Calculated properties

Task: estimate the rev-vdW-DF2 result for a 6-atom Mg cluster on α-cristobalite SiO2(101) with 2.4 OSiMe3 and 2.4 OH per nm² (lowest form found, unreacted with the surface) (remark: the same calculation in r2SCAN+rVV10 missed its lab check; may include a change of the surface itself; an atom lies within the surface; rests on an intact structure that is metastable against reacting with the surface).
Answer: formation energy per atom relative to the bulk metal 0.97 eV, average binding energy per atom of the supported cluster, free-atom reference (positive = bound) 0.40 eV and energy required to break up into separate 3- and 3-atom clusters on the surface 0.73 eV